Simulation summary

hydrolytic Si–F scission in Si(OH)F2-F by H3O⁺ under acidic aqueous conditions, 1 M etchant, 3 more waters treated explicitly, associative channel / ωB97M-V/SMD//B3LYP-D4 (remark: this method missed its lab check; probably too high, as the hydronium must stay beside the bond) / gas-phase ΔE_el part of the activation Gibbs energy at 25 °C: 111.9 kJ mol⁻¹ / continuum solvation contribution to ΔG‡ at 25 °C: -101.8 kJ mol⁻¹ / zero-point correction to the Gibbs free energy barrier at 25 °C: 8.4 kJ mol⁻¹ / thermal enthalpy contribution to the Gibbs free energy of activation at 25 °C: -6.6 kJ mol⁻¹ / entropy term (-TΔS) of the free energy barrier at 25 °C: 64.9 kJ mol⁻¹
the aqueous cleavage of the Si-Cl bond of Si(OSiH3)(OH)2-Cl (a cluster model of SiO2 with leftover Cl) by OH⁻, 3 further explicit waters, etchant at 1 mol/L, direct path with no adduct / ωB97M-V/SMD//B3LYP-D4 (remark: this method missed its lab check) / gas-phase ΔE_el part of the activation Gibbs energy at 25 °C: 49.6 kJ mol⁻¹ / continuum solvation contribution to ΔG‡ at 25 °C: -11.0 kJ mol⁻¹ / zero-point correction to the Gibbs free energy barrier at 25 °C: 1.5 kJ mol⁻¹ / thermal enthalpy contribution to the Gibbs free energy of activation at 25 °C: -2.7 kJ mol⁻¹ / entropy term (-TΔS) of the free energy barrier at 25 °C: 7.9 kJ mol⁻¹
aqueous cleavage of the Hf-O bond of Hf(OH)3-OAl(OH)2(H2O) (a cluster model of doped or mixed HfO2) by HF, explicit solvation by 3 further H2O, 1 mol dm⁻³ etchant, mechanism in which the metal first coordinates the new ligand / ωB97M-V/SMD//B3LYP-D4 (remark: this method missed its lab check; the metal has fewer neighbors than in many solids, so may react far more easily than its film; the metal may hold too few waters; ωB97M-V's barriers on metals are below measured ones; forms with a further bridge, which can be much lower, were left out) / gas-phase ΔE_el part of the activation Gibbs energy at 25 °C: 63.6 kJ mol⁻¹ / continuum solvation contribution to ΔG‡ at 25 °C: -23.3 kJ mol⁻¹ / zero-point correction to the Gibbs free energy barrier at 25 °C: 5.7 kJ mol⁻¹ / thermal enthalpy contribution to the Gibbs free energy of activation at 25 °C: -4.7 kJ mol⁻¹ / entropy term (-TΔS) of the free energy barrier at 25 °C: 10.4 kJ mol⁻¹
scission of the Ga-N bond in [Ga(OH)3-NH2]⁻ (a model cluster for GaN in alkaline media) by HF2⁻ in aqueous solution, explicit solvation by 3 further H2O, 1 mol dm⁻³ etchant, mechanism in which the metal first coordinates the new ligand / ωB97M-V/SMD//B3LYP-D4 (remark: this method missed its lab check; continuum solvation is poor at so high a charge; the metal has fewer neighbors than in many solids, so may react far more easily than its film; the metal may hold too few waters; ωB97M-V's barriers on metals are below measured ones) / gas-phase ΔE_el part of the activation Gibbs energy at 25 °C: 19.4 kJ mol⁻¹ / continuum solvation contribution to ΔG‡ at 25 °C: 9.9 kJ mol⁻¹ / zero-point correction to the Gibbs free energy barrier at 25 °C: -8.0 kJ mol⁻¹ / thermal enthalpy contribution to the Gibbs free energy of activation at 25 °C: 2.5 kJ mol⁻¹ / entropy term (-TΔS) of the free energy barrier at 25 °C: -7.9 kJ mol⁻¹
aqueous-phase oxidation of Ga(OH)2(H2O)-AsH2 (a model cluster for GaAs) with Br2 at the Ga-As bond, stepwise oxidation mechanism, 3 additional explicit waters, etchant concentration 1 mol/L / ωB97M-V/SMD//B3LYP-D4 (remark: this method missed its lab check; rough, as its top isn't a saddle; the metal has fewer neighbors than in many solids, so may react far more easily than its film; the metal may hold too few waters; ωB97M-V's barriers on metals are below measured ones) / gas-phase ΔE_el part of the activation Gibbs energy at 25 °C: -155.1 kJ mol⁻¹ / continuum solvation contribution to ΔG‡ at 25 °C: 95.9 kJ mol⁻¹ / zero-point correction to the Gibbs free energy barrier at 25 °C: 8.9 kJ mol⁻¹ / thermal enthalpy contribution to the Gibbs free energy of activation at 25 °C: -5.7 kJ mol⁻¹ / entropy term (-TΔS) of the free energy barrier at 25 °C: 68.9 kJ mol⁻¹
aqueous cleavage of the Sn-O bond of Sn(CH3)(OH)2-OSn(OH)2CH3 (a cluster model of a tin-oxo resist) by HF with H3O⁺, microsolvated by 3 additional H2O, c(preassociated etchant) = 1 mol/L, entering ligand first adds to the metal center / ωB97M-V/SMD//B3LYP-D4 (remark: this method missed its lab check; the metal has fewer neighbors than in many solids, so may react far more easily than its film; the metal may hold too few waters; ωB97M-V's barriers on metals are below measured ones; forms with a further bridge, which can be much lower, were left out) / gas-phase ΔE_el part of the activation Gibbs energy at 25 °C: 36.3 kJ mol⁻¹ / continuum solvation contribution to ΔG‡ at 25 °C: 15.1 kJ mol⁻¹ / zero-point correction to the Gibbs free energy barrier at 25 °C: -6.2 kJ mol⁻¹ / thermal enthalpy contribution to the Gibbs free energy of activation at 25 °C: -1.1 kJ mol⁻¹ / entropy term (-TΔS) of the free energy barrier at 25 °C: 1.3 kJ mol⁻¹
aqueous SiH3-GeH3 + OH⁻ reaction (Si–Ge cleavage, SiGe cluster model), 1 M etchant, 3 more waters treated explicitly, associative channel / ωB97M-V/SMD//B3LYP-D4 (remark: this method missed its lab check; ωB97M-V's barriers for Ge and SiGe are far above those from measured etch rates) / gas-phase ΔE_el part of the activation Gibbs energy at 25 °C: -67.6 kJ mol⁻¹ / continuum solvation contribution to ΔG‡ at 25 °C: 54.8 kJ mol⁻¹ / zero-point correction to the Gibbs free energy barrier at 25 °C: 12.4 kJ mol⁻¹ / thermal enthalpy contribution to the Gibbs free energy of activation at 25 °C: -3.4 kJ mol⁻¹ / entropy term (-TΔS) of the free energy barrier at 25 °C: 56.6 kJ mol⁻¹
Si-O bond breaking by acid hydrolysis (H3O⁺, aqueous) in the Si(OSiH3)(CH3)2-OSiH3 cluster model of a low-dielectric-constant organosilicate, 1 M etchant, 3 more waters treated explicitly, associative channel / ωB97M-V/SMD//B3LYP-D4 (remark: this method missed its lab check; probably too high, as the hydronium must stay beside the bond) / gas-phase ΔE_el part of the activation Gibbs energy at 25 °C: 0.9 kJ mol⁻¹ / continuum solvation contribution to ΔG‡ at 25 °C: 28.1 kJ mol⁻¹ / zero-point correction to the Gibbs free energy barrier at 25 °C: 4.6 kJ mol⁻¹ / thermal enthalpy contribution to the Gibbs free energy of activation at 25 °C: -0.9 kJ mol⁻¹ / entropy term (-TΔS) of the free energy barrier at 25 °C: 54.6 kJ mol⁻¹